Calculated properties

MnCo4Zn intermetallic in No. 12
functional: r2SCAN
NN Co–Co separation: 2.36 Å
shortest Co–Zn distance: 2.53 Å
shortest Mn–Co distance: 2.53 Å

CrP2F in No. 63
functional: r2SCAN
d ln M/d ln V: 0.25
bulk modulus under hydrostatic loading: 69.6 GPa